{"compound": "ordered Al₀.₇₅In₀.₂₅N", "space_group": "P4̄3m", "system": "P4̄3m ordering", "method": "r²SCAN", "calculated band gap E_g [eV]": 3.05}
{"compound": "Fe₂Co₃Pt₃", "space_group": "P4̄m2", "method": "GGA-PBE", "cell volume per atom [Å³ per atom]": 13.1}
{"compound": "ordered Mg₀.₅Zn₀.₅O", "space_group": "P3m1", "system": "under uniaxial strain of +1.5% in the [0001] direction", "method": "GGA-PBEsol", "hole effective mass (harmonic mean over directions) [mₑ]": 0.986, "strain energy E_s [meV per atom]": 0.905, "applied uniaxial stress (σ > 0 for tension) [GPa]": 1.818}
{"compound": "BaAg₂Pb", "space_group": "R3̄m", "method": "GGA-PBE", "cell volume per atom [Å³ per atom]": 30.7}